cobalt metal (Co) (P63/mmc, No. 194), diffusion of interstitial boron, ferromagnetic, in the slowest direction, along [001] / r2SCAN + harmonic transition-state theory on rescaled RPBE geometries and vibrations (remark: the same calculation in RPBE missed its lab check on diffusivities; this functional tends to overestimate metals' moments) / log10 of the diffusion coefficient in m²/s at 100 °C: -25.4 / log10 of the diffusion coefficient in m²/s at 400 °C: -16.9 / log10 of the diffusion coefficient in m²/s at 800 °C: -12.9 / activation energy for diffusion from the Arrhenius slope at 400 °C: 1.43 eV / log₁₀[D₀/(m² s⁻¹)] at 400 °C: -6.2